Relaxed structures from a DFT study of these cases:
- the reaction AlCl3(PEt3)* + PEt3(g) → AlCl3(PEt3)2* at a top Al atom (originally bonded to 3 O) on bare α-Al2O3(0001)
- the reaction AlCl3(PEt3)2* + 3 H* (on O) → Al vacancy holding 3 H + AlCl3(PEt3)2(g) at a top Al atom (originally bonded to 3 O) on bare α-Al2O3(0001)
- the reaction Al* + 3 HCl(g) + 2 PEt3(g) → Al vacancy holding 3 H + AlCl3(PEt3)2(g) at a top Al atom (originally bonded to 3 O) on bare α-Al2O3(0001)
- the etch reaction 1/2 Al2O3(s) + 3 HCl(g) + 2 PEt3(g) → AlCl3(PEt3)2(g) + 1.5 H2O(g) of bulk Al2O3 (R-3c)
- a top Al atom (originally bonded to 3 O) carrying 3 Cl and 1 PEt3 (the surface has 3 H on its O atoms) on bare α-Al2O3(0001)
- a top Al atom (originally bonded to 3 O) carrying 3 Cl and 2 PEt3 (the surface has 3 H on its O atoms) on bare α-Al2O3(0001)

They can include metastable forms and reference structures, such as a clean host or a free molecule. Learned potentials proposed many of the starting structures, and made any amorphous part.

A slab (Al56C12Cl3H33O84P2), relaxed in r2SCAN+rVV10 with the first 35 atoms held:
190
Lattice="12.5758 0 0 -6.2879 10.891 0 0 0 27.5" pbc="T T F"
Al 0.001 0 6
Al 8.085 1.556 6
Al 3.594 3.112 6
Al -0.897 4.668 6
Al 7.187 6.224 6
Al 2.696 7.78 6
Al -1.796 9.335 6
O 11.002 0.59 6.137
O 1.299 1.069 6.137
O 3.871 1.453 6.137
O 6.511 2.146 6.137
O 9.383 2.625 6.137
O -0.621 3.009 6.137
O 2.019 3.702 6.137
O 4.892 4.181 6.137
O 7.464 4.565 6.137
O -2.472 5.258 6.137
O 0.401 5.737 6.137
O 2.972 6.121 6.137
O 5.612 6.814 6.137
O -4.091 7.293 6.137
O -1.519 7.677 6.137
O 1.121 8.369 6.137
O 3.994 8.848 6.137
O 6.565 9.233 6.137
O -3.37 9.925 6.137
O -0.498 10.404 6.137
O 2.074 10.789 6.137
Al 5.391 1.038 7.002
Al 0.899 2.594 7.002
Al 8.984 4.149 7.002
Al 4.492 5.705 7.002
Al 0.001 7.261 7.002
Al -4.491 8.817 7.002
Al 3.594 10.373 7.002
Al 2.691 0.525 7.284
Al 10.782 2.076 7.289
Al 6.291 3.636 7.286
Al 1.798 5.183 7.284
Al -2.7 6.737 7.283
Al 5.39 8.296 7.288
Al 0.905 9.852 7.282
O 4.274 0.054 8.289
O 6.793 0.561 8.281
O 9.602 0.92 8.282
O -0.213 1.623 8.28
O 2.31 2.117 8.287
O 5.093 2.484 8.274
O 7.856 3.16 8.3
O 10.37 3.666 8.274
O 0.606 4.061 8.291
O 3.375 4.739 8.267
O 5.892 5.225 8.272
O 8.687 5.605 8.282
O -1.109 6.29 8.274
O 1.401 6.799 8.275
O 4.21 7.162 8.276
O 6.98 7.841 8.277
O -3.076 8.34 8.288
O -0.291 8.729 8.292
O 2.48 9.385 8.295
O 5.012 9.89 8.305
O -4.777 10.262 8.283
Al 0.016 0.023 9.197
Al 8.107 1.536 9.19
Al 3.587 3.143 9.181
Al -0.926 4.658 9.18
Al 7.171 6.214 9.185
Al 2.716 7.764 9.191
Al -1.801 9.339 9.22
Al 5.382 1.048 9.497
Al 0.01 7.264 9.507
Al -4.49 8.803 9.528
Al 0.895 2.608 9.626
Al 8.969 4.139 9.633
Al 4.492 5.71 9.615
Al 3.611 10.358 9.6
O 4.699 4.079 10.445
O -2.298 5.152 10.441
O 8.385 0.09 10.479
O 11.194 0.466 10.497
O 1.115 0.965 10.458
O 3.926 1.631 10.518
O 6.62 2 10.525
O 9.17 2.502 10.484
O -0.636 3.241 10.457
O 2.216 3.6 10.46
O 7.458 4.788 10.479
O 0.218 5.719 10.518
O 2.973 6.337 10.456
O 5.798 6.699 10.46
O 8.31 7.222 10.496
O -1.452 7.884 10.5
O 1.239 8.233 10.534
O 3.811 8.737 10.499
O -3.226 9.772 10.507
O -0.691 10.388 10.522
O 6.648 9.39 10.556
Al 2.662 0.555 11.526
Al 10.788 2.09 11.504
Al 6.258 3.678 11.466
Al 1.815 5.168 11.508
Al -2.693 6.709 11.458
Al 5.388 8.242 11.53
Al 0.927 9.864 11.539
Al 0.005 0.047 11.808
Al 8.13 1.563 11.789
Al 3.581 3.148 11.785
Al -0.937 4.655 11.777
Al 7.158 6.168 11.788
Al 2.733 7.732 11.792
Al -1.813 9.337 11.857
Al 5.406 1.049 12.141
Al 0.012 7.251 12.196
Al -4.533 8.825 12.287
O 4.101 0.015 12.583
O 6.967 0.469 12.607
O 9.628 1.124 12.647
O -0.372 1.581 12.635
O 2.434 2.047 12.612
O 5.121 2.692 12.583
O 7.712 3.127 12.577
O -2.051 3.551 12.624
O 0.605 4.231 12.583
O 3.202 4.655 12.644
O 6.024 5.102 12.637
O 8.724 5.753 12.601
O -1.305 6.213 12.566
O 1.568 6.658 12.61
O 6.796 7.708 12.624
O -2.964 8.204 12.599
O -0.263 8.9 12.606
O 2.326 9.281 12.637
O 5.186 9.772 12.634
O -4.761 10.485 12.627
H 9.613 3.872 12.708
O 4.228 7.302 12.66
Al 3.615 10.357 12.777
Al 0.902 2.633 13.125
Al 4.49 5.672 13.148
H 7.404 3.136 13.484
H 8.872 6.128 13.472
H 0.114 5.56 14.436
H 3.217 0.896 14.471
H 5.695 2.737 14.704
H 2.591 7.483 14.697
H 0.74 9.022 14.835
H -0.45 7.113 15.035
H -2.677 9.409 15.039
H -1.164 10.27 15.005
H -2.111 5.224 15.271
C -0.164 6.102 15.34
H 6.207 1.207 15.394
Cl 1.015 2.9 15.446
C 3.393 0.601 15.507
Cl 4.532 5.361 15.451
C -2.105 10.188 15.548
C 5.841 2.207 15.65
H 2.085 9.864 15.574
C 2.245 7.716 15.706
C 1.42 9.002 15.686
H 2.406 0.479 15.962
H 7.783 3.075 16.024
C -1.344 5.417 16.024
P 1.361 6.237 16.326
H 3.136 7.814 16.331
P 4.165 2.016 16.36
Al 2.773 4.138 16.389
H -1.07 4.456 16.461
C 6.84 2.924 16.556
H 0.849 9.154 16.605
H -1.898 9.852 16.567
H -1.779 6.038 16.808
H 6.479 3.904 16.87
H 7.063 2.342 17.451
H -0.091 7.39 17.832
H 5.303 0.664 17.967
C 0.781 6.749 17.995
C 4.482 1.383 18.055
H -3.328 10.724 18.182
H 2.093 8.432 18.415
H 0.424 5.849 18.5
Cl 2.817 4.181 18.558
C 3.269 0.733 18.713
H 2.42 1.416 18.749
H 4.844 2.218 18.656
C 1.819 7.47 18.849
H 2.724 6.876 18.967
H 3.507 0.448 19.739
H 1.414 7.659 19.845

A slab (Al56C12Cl3H33O84P2), relaxed in r2SCAN+rVV10 with the first 35 atoms held:
190
Lattice="12.5758 0 0 -6.2879 10.891 0 0 0 27.5" pbc="T T F"
Al 0.001 0 6
Al 8.085 1.556 6
Al 3.594 3.112 6
Al -0.897 4.668 6
Al 7.187 6.224 6
Al 2.696 7.78 6
Al -1.796 9.335 6
O 11.002 0.59 6.137
O 1.299 1.069 6.137
O 3.871 1.453 6.137
O 6.511 2.146 6.137
O 9.383 2.625 6.137
O -0.621 3.009 6.137
O 2.019 3.702 6.137
O 4.892 4.181 6.137
O 7.464 4.565 6.137
O -2.472 5.258 6.137
O 0.401 5.737 6.137
O 2.972 6.121 6.137
O 5.612 6.814 6.137
O -4.091 7.293 6.137
O -1.519 7.677 6.137
O 1.121 8.369 6.137
O 3.994 8.848 6.137
O 6.565 9.233 6.137
O -3.37 9.925 6.137
O -0.498 10.404 6.137
O 2.074 10.789 6.137
Al 5.391 1.038 7.002
Al 0.899 2.594 7.002
Al 8.984 4.149 7.002
Al 4.492 5.705 7.002
Al 0.001 7.261 7.002
Al -4.491 8.817 7.002
Al 3.594 10.373 7.002
Al 2.692 0.525 7.283
Al 10.781 2.075 7.288
Al 6.291 3.635 7.287
Al 1.799 5.182 7.284
Al -2.701 6.738 7.283
Al 5.39 8.297 7.287
Al 0.904 9.853 7.282
O 4.276 0.055 8.285
O 6.795 0.562 8.283
O 9.6 0.92 8.28
O -0.212 1.622 8.281
O 2.31 2.119 8.285
O 5.096 2.485 8.272
O 7.855 3.161 8.304
O 10.371 3.667 8.273
O 0.604 4.062 8.291
O 3.375 4.739 8.267
O 5.891 5.227 8.272
O 8.689 5.604 8.287
O -1.111 6.288 8.279
O 1.399 6.798 8.276
O 4.208 7.162 8.275
O 6.982 7.841 8.278
O -3.074 8.337 8.291
O -0.293 8.726 8.292
O 2.475 9.385 8.294
O 5.008 9.891 8.299
O -4.773 10.262 8.281
Al 0.018 0.014 9.192
Al 8.105 1.536 9.199
Al 3.592 3.142 9.18
Al -0.929 4.656 9.179
Al 7.171 6.216 9.183
Al 2.715 7.764 9.192
Al -1.8 9.343 9.215
Al 5.386 1.051 9.501
Al 0.009 7.262 9.502
Al -4.49 8.802 9.544
Al 0.901 2.608 9.619
Al 8.96 4.142 9.635
Al 4.49 5.711 9.616
Al 3.604 10.361 9.593
O 4.699 4.083 10.449
O 8.392 0.097 10.486
O 11.192 0.473 10.488
O 1.114 0.967 10.458
O 3.924 1.636 10.5
O 6.617 2 10.538
O 9.184 2.502 10.47
O -0.635 3.241 10.455
O 2.212 3.605 10.458
O 7.45 4.795 10.484
O -2.298 5.134 10.462
O 0.214 5.716 10.525
O 2.97 6.341 10.457
O 5.795 6.714 10.455
O 8.309 7.217 10.5
O -1.449 7.87 10.513
O 1.234 8.233 10.535
O 3.802 8.747 10.491
O 6.628 9.41 10.533
O -3.216 9.771 10.502
O -0.687 10.382 10.513
Al 10.796 2.076 11.444
Al 2.675 0.551 11.506
Al 6.259 3.684 11.511
Al 1.812 5.169 11.514
Al -2.703 6.693 11.472
Al 5.38 8.266 11.512
Al 0.926 9.878 11.542
Al 0.011 0.051 11.8
Al 8.131 1.603 11.814
Al 3.586 3.154 11.77
Al -0.928 4.652 11.784
Al 7.131 6.192 11.774
Al 2.719 7.744 11.794
Al -1.807 9.336 11.846
Al 5.414 1.059 12.158
Al 0.003 7.259 12.163
Al -4.522 8.828 12.385
O 4.106 0.013 12.569
O 6.976 0.482 12.61
O 9.645 1.146 12.649
O -0.368 1.589 12.638
O 2.455 2.036 12.587
O 5.108 2.695 12.587
O 7.675 3.133 12.615
O 10.481 3.546 12.589
O 0.603 4.219 12.604
O 3.196 4.654 12.641
O 5.999 5.134 12.639
O 8.688 5.746 12.597
O -1.303 6.206 12.577
O 1.555 6.661 12.606
O 4.222 7.331 12.64
O 6.784 7.728 12.627
O -2.952 8.2 12.62
O -0.262 8.904 12.603
O 2.321 9.295 12.634
O 5.184 9.789 12.625
O -4.758 10.495 12.629
H 8.381 3.795 12.688
Al 3.61 10.371 12.759
Al 0.939 2.616 13.117
Al 4.461 5.704 13.131
H 10.591 3.226 13.485
H 8.83 6.049 13.496
H 3.57 1.062 14.461
H 0.34 6.186 14.513
H 5.885 3.16 14.593
H -1.92 7.02 14.81
H -0.602 10.641 14.914
H 2.57 7.803 14.985
H -2.023 9.637 14.979
H 0.963 8.482 15.125
H -0.547 4.875 15.204
H 6.58 1.73 15.293
Cl 1.194 2.732 15.438
Cl 4.329 5.661 15.436
C -0.202 5.888 15.414
C 3.841 0.782 15.482
C 6.094 2.677 15.55
C -1.519 10.465 15.478
C -1.369 6.817 15.73
C 1.889 8.302 15.672
H 7.886 3.814 15.819
H 2.316 9.277 15.919
H 2.896 0.548 15.981
H -1.036 7.777 16.126
P 4.491 2.257 16.317
C 7.015 3.533 16.414
Al 2.907 4.165 16.447
H -2.051 6.371 16.459
H -1.253 10.148 16.491
H 6.531 4.452 16.747
P 1.068 5.787 16.703
C 1.672 7.502 16.954
H 7.368 2.996 17.296
H -1.081 3.822 17.509
H 2.598 7.416 17.53
H 0.943 8 17.603
H 5.787 0.992 17.868
C 4.932 1.664 17.995
H 3.494 0.044 18.204
C 0.166 5.443 18.26
H -0.621 6.2 18.327
H 0.362 3.282 18.365
C -0.422 4.041 18.351
H 5.276 2.527 18.566
Cl 3.351 4.495 18.573
C 3.789 0.96 18.717
H 2.913 1.606 18.794
H 0.867 5.624 19.076
H -1.003 3.934 19.268
H 4.09 0.693 19.731

A slab (Al56C12Cl3H33O84P2), relaxed in r2SCAN+rVV10 with the first 35 atoms held:
190
Lattice="12.5758 0 0 -6.2879 10.891 0 0 0 27.5" pbc="T T F"
Al 0.001 0 6
Al 8.085 1.556 6
Al 3.594 3.112 6
Al -0.897 4.668 6
Al 7.187 6.224 6
Al 2.696 7.78 6
Al -1.796 9.335 6
O 11.002 0.59 6.137
O 1.299 1.069 6.137
O 3.871 1.453 6.137
O 6.511 2.146 6.137
O 9.383 2.625 6.137
O -0.621 3.009 6.137
O 2.019 3.702 6.137
O 4.892 4.181 6.137
O 7.464 4.565 6.137
O -2.472 5.258 6.137
O 0.401 5.737 6.137
O 2.972 6.121 6.137
O 5.612 6.814 6.137
O -4.091 7.293 6.137
O -1.519 7.677 6.137
O 1.121 8.369 6.137
O 3.994 8.848 6.137
O 6.565 9.233 6.137
O -3.37 9.925 6.137
O -0.498 10.404 6.137
O 2.074 10.789 6.137
Al 5.391 1.038 7.002
Al 0.899 2.594 7.002
Al 8.984 4.149 7.002
Al 4.492 5.705 7.002
Al 0.001 7.261 7.002
Al -4.491 8.817 7.002
Al 3.594 10.373 7.002
Al 2.691 0.525 7.283
Al 10.782 2.076 7.29
Al 6.291 3.636 7.285
Al 1.798 5.183 7.284
Al -2.7 6.737 7.283
Al 5.39 8.297 7.287
Al 0.905 9.852 7.282
O 4.274 0.052 8.289
O 6.793 0.561 8.281
O 9.602 0.921 8.282
O -0.212 1.623 8.28
O 2.311 2.117 8.286
O 5.093 2.483 8.273
O 7.855 3.16 8.301
O 10.37 3.666 8.275
O 0.606 4.061 8.29
O 3.375 4.739 8.266
O 5.892 5.225 8.272
O 8.686 5.606 8.284
O -1.108 6.29 8.274
O 1.401 6.8 8.275
O 4.211 7.162 8.276
O 6.981 7.84 8.277
O -3.076 8.34 8.289
O -0.291 8.73 8.293
O 2.479 9.386 8.295
O 5.012 9.891 8.304
O -4.777 10.262 8.283
Al 0.016 0.022 9.196
Al 8.107 1.537 9.19
Al 3.586 3.143 9.179
Al -0.926 4.659 9.181
Al 7.17 6.214 9.186
Al 2.717 7.765 9.194
Al -1.8 9.338 9.221
Al 5.382 1.048 9.495
Al 0.011 7.265 9.505
Al -4.489 8.802 9.527
Al 0.895 2.608 9.625
Al 8.969 4.14 9.634
Al 4.491 5.711 9.613
Al 3.611 10.36 9.601
O 4.701 4.078 10.443
O -2.297 5.152 10.443
O 8.385 0.091 10.481
O 11.195 0.468 10.496
O 1.116 0.965 10.458
O 3.927 1.63 10.518
O 6.618 2 10.525
O 9.17 2.503 10.484
O -0.635 3.241 10.457
O 2.217 3.599 10.457
O 7.457 4.788 10.481
O 0.219 5.72 10.519
O 2.975 6.339 10.454
O 5.799 6.698 10.459
O 8.311 7.225 10.501
O -1.451 7.883 10.5
O 1.239 8.235 10.536
O 3.809 8.741 10.499
O -3.227 9.768 10.51
O -0.691 10.39 10.525
O 6.647 9.391 10.552
Al 2.663 0.553 11.526
Al 10.79 2.09 11.504
Al 6.256 3.678 11.467
Al 1.816 5.168 11.508
Al -2.691 6.707 11.461
Al 5.389 8.246 11.525
Al 0.928 9.864 11.549
Al 0.007 0.049 11.807
Al 8.131 1.563 11.788
Al 3.58 3.144 11.78
Al -0.934 4.653 11.781
Al 7.155 6.167 11.79
Al 2.733 7.737 11.799
Al -1.809 9.335 11.86
Al 5.406 1.047 12.129
Al 0.018 7.249 12.184
Al -4.528 8.822 12.277
O 4.103 0.014 12.582
O 6.966 0.473 12.608
O 9.629 1.125 12.647
O -0.37 1.581 12.635
O 2.435 2.045 12.61
O 5.12 2.689 12.582
O 7.711 3.127 12.577
O -2.051 3.55 12.624
O 0.607 4.228 12.585
O 3.203 4.65 12.636
O 6.019 5.102 12.645
O 8.723 5.748 12.598
O -1.299 6.213 12.568
O 1.574 6.656 12.605
O 4.233 7.312 12.65
O 6.798 7.71 12.621
O -2.96 8.202 12.604
O -0.261 8.895 12.607
O 2.325 9.284 12.65
O 5.189 9.776 12.632
O -4.759 10.481 12.624
H 9.614 3.872 12.708
Al 3.617 10.358 12.777
Al 0.905 2.631 13.128
Al 4.478 5.683 13.131
H 7.398 3.125 13.483
H 8.866 6.097 13.48
H 3.306 0.982 14.442
H 5.69 2.861 14.698
H -0.087 5.4 14.687
H 0.434 7.056 14.707
H -1.99 6.993 14.853
H -2.588 9.497 14.992
H -1.07 10.351 15.03
C -0.038 6.285 15.321
H 6.275 1.362 15.392
Cl 4.412 5.5 15.433
C 3.462 0.676 15.479
Cl 1.034 2.884 15.453
C -2.036 10.267 15.532
C 5.868 2.346 15.647
C -1.433 6.724 15.752
H 2.465 0.544 15.906
H 2.662 7.695 15.908
H 7.761 3.318 16.007
H 0.541 8.969 16.17
H -1.97 5.925 16.268
P 4.207 2.079 16.362
Al 2.828 4.154 16.436
H -1.414 7.596 16.405
C 6.833 3.116 16.546
P 1.19 5.99 16.639
H -1.876 9.922 16.556
C 2.077 7.581 16.825
H 6.419 4.074 16.863
C 1.189 8.805 17.032
H 1.81 9.696 17.149
H 7.093 2.547 17.44
H -1.038 4.166 17.487
H 2.792 7.452 17.643
H 5.302 0.666 17.944
H 0.566 8.716 17.924
C 4.531 1.437 18.047
H 2.882 0.022 18.186
C 0.253 5.775 18.2
H -0.5 6.565 18.238
C -0.402 4.404 18.34
H 0.35 3.618 18.422
H 4.956 2.252 18.634
Cl 3.299 4.459 18.561
C 3.287 0.877 18.728
H 2.506 1.634 18.805
H 0.96 5.947 19.014
H -1.017 4.37 19.241
H 3.526 0.548 19.741

A molecule (AlC12Cl3H30P2), relaxed in r2SCAN+rVV10:
48
AlC12Cl3H30P2
Al -0.039 -0.143 -0.116
Cl 0.473 -0.343 -2.243
Cl -2.11 -0.538 0.486
Cl 1.477 0.442 1.365
P 0.622 -2.536 0.168
C 0.89 -3.126 1.884
C -0.13 -2.619 2.901
C 2.203 -2.95 -0.668
C 3.368 -2.013 -0.376
C -0.494 -3.763 -0.627
C -1.737 -4.159 0.162
H 0.931 -4.22 1.865
H 1.888 -2.774 2.16
H -1.147 -2.909 2.641
H -0.103 -1.531 2.96
H 0.095 -3.019 3.891
H 2.447 -3.982 -0.39
H 1.977 -2.949 -1.737
H 4.27 -2.372 -0.876
H 3.582 -1.945 0.692
H 3.158 -1.006 -0.733
H 0.113 -4.649 -0.846
H -0.772 -3.323 -1.589
H -2.343 -4.852 -0.424
H -2.35 -3.291 0.402
H -1.473 -4.662 1.094
P -0.651 2.252 -0.439
C 0.753 3.425 -0.506
C 1.746 3.121 -1.623
C -1.599 2.513 -1.985
C -2.018 3.945 -2.297
C -1.735 2.946 0.866
C -1.216 2.728 2.285
H 1.247 3.35 0.466
H 0.357 4.442 -0.591
H 2.57 3.836 -1.605
H 2.161 2.119 -1.514
H 1.276 3.176 -2.607
H -0.988 2.095 -2.789
H -2.469 1.855 -1.902
H -2.659 4.361 -1.518
H -2.576 3.979 -3.233
H -1.153 4.601 -2.408
H -1.873 4.012 0.664
H -2.705 2.458 0.74
H -1.138 1.665 2.512
H -0.23 3.17 2.43
H -1.897 3.182 3.006

A molecule (AlC12Cl3H30P2), relaxed in r2SCAN+rVV10:
48
AlC12Cl3H30P2
Al 0.222 -0.048 0.164
Cl 0.392 -2.249 0.077
Cl -0.239 0.942 2.061
Cl 0.472 1.256 -1.583
P 2.686 0.003 0.562
C 3.528 1.625 0.39
C 2.768 2.811 0.981
C 3.618 -1.072 -0.599
C 3.267 -0.902 -2.072
C 3.244 -0.694 2.169
C 3.128 0.228 3.378
H 4.53 1.532 0.823
H 3.658 1.772 -0.685
H 2.582 2.689 2.047
H 1.802 2.929 0.491
H 3.338 3.731 0.838
H 4.683 -0.885 -0.423
H 3.412 -2.097 -0.279
H 3.902 -1.544 -2.685
H 3.402 0.126 -2.41
H 2.228 -1.173 -2.258
H 4.283 -1.015 2.034
H 2.648 -1.599 2.314
H 3.426 -0.305 4.281
H 2.107 0.582 3.513
H 3.782 1.096 3.279
P -2.209 -0.305 -0.277
C -3.026 -1.113 1.149
C -4.544 -1.261 1.113
C -3.054 1.307 -0.54
C -4.358 1.303 -1.333
C -2.652 -1.368 -1.7
C -1.953 -0.981 -3
H -2.712 -0.543 2.027
H -2.538 -2.089 1.233
H -4.885 -1.827 1.982
H -5.039 -0.291 1.142
H -4.885 -1.791 0.222
H -3.197 1.725 0.462
H -2.316 1.948 -1.029
H -5.115 0.658 -0.889
H -4.769 2.313 -1.381
H -4.197 0.968 -2.358
H -3.739 -1.362 -1.823
H -2.365 -2.38 -1.404
H -0.873 -1.09 -2.909
H -2.149 0.057 -3.275
H -2.295 -1.617 -3.818
